According to r2SCAN+rVV10, the etch step (*Si)2(*SiF)SiF + HF(g) → (*Si)(*SiF)SiF2 + *SiH (HF breaking the Si-Si back bond; biaxially strained by -2%) on Si(100)(2×1) with two F atoms per dimer (one on each Si) (1.14 nm² cell) (remark: its k-points omit Γ, so the gap may be too wide) has a calculated band gap of the thin slab before the reaction step, including surface states of 1.41 eV, a calculated thin-slab band gap including surface states at the transition state of 1.30 eV and a calculated Eg of the thin slab with adsorbed products, surface states included of 1.43 eV.

At the HSE06-D3(BJ)//r2SCAN+rVV10 level, the etch step (*N)2(*NH)SiF + HF(g) → (*N)2SiF2···*NH2 (HF adding across the Si-N back bond (to *NH); biaxially strained by +2%) on β-Si3N4(0001) with 6.0 NH2 and 6.0 NH per nm² (1.56 nm² cell) shows a calculated band gap of the thin slab before the reaction step, including surface states of 4.37 eV, a slab HOMO energy vs. vacuum before the reaction step of -5.10 eV, a vacuum-aligned LUMO level of the starting slab of -0.74 eV, a calculated thin-slab band gap including surface states at the transition state of 4.66 eV and a calculated Eg of the thin slab with adsorbed products, surface states included of 4.48 eV.

At the HSE06-D3(BJ)//r2SCAN+rVV10 level, the etch step (*O)2Si(CH3)2 + HF(g) + NH3(g) → (*O)SiF(CH3)2 + *OH + NH3(g) (HF breaking the Si-O back bond, with NH3 as the proton's relay) on amorphous SiO2 with 4.1 Si-CH3 per nm² (at the Si that starts bonded to O at 1.64, O at 1.65, C at 1.84 and C at 1.85 Å, whose 1.64 Å bond breaks, 1.45 nm² cell) (remark: one patch of a glass that a learned potential made; one site of one small amorphous model) shows a calculated band gap of the thin slab before the reaction step, including surface states of 6.96 eV, a slab HOMO energy vs. vacuum before the reaction step of -7.94 eV and a vacuum-aligned LUMO level of the starting slab of -0.98 eV.

At the HSE06-D3(BJ)//r2SCAN+rVV10 level, the etch step (*Ge)3GeF + HF(g) + H2O(g) → (*Ge)2GeF2 + *GeH + H2O(g) (HF breaking the Ge-Ge back bond, with H2O as the proton's relay) on H-terminated Ge(111) (one H per surface Ge atom) (1.25 nm² cell) (remark: its k-points omit Γ, so the gap may be too wide) shows a calculated band gap of the thin slab before the reaction step, including surface states of 1.82 eV, a slab HOMO energy vs. vacuum before the reaction step of -5.18 eV, a vacuum-aligned LUMO level of the starting slab of -3.36 eV, a calculated thin-slab band gap including surface states at the transition state of 1.70 eV, a calculated Eg (thin slab with surface states, after the step, any gaseous product desorbed) of 1.89 eV and an E_HOMO of the reacted slab (E_vac = 0, any gas product removed) of -5.39 eV.